First-principles data

PtPb<sub>4</sub> in Ccce (at the lattice parameters of PtSn<sub>4</sub>) was studied in revTPSS (remark: doubtful), where its mean density of states in a window of roughly ±0.4 eV centred on E<sub>F</sub> equals 0.354 states/eV per atom.
α-AgF2 in Pbca (-2% uniaxial strain along [100]) was studied in rVV10, where its mean density of states in a window of roughly ±0.4 eV centred on E<sub>F</sub> equals 0.557 states/eV per atom.